Computed values

1. TaNi3 (Pmmn), species: O2: r²SCAN energy released on O2 uptake 7.58 eV per molecule, O2 mass uptake (step 1) 11.2 %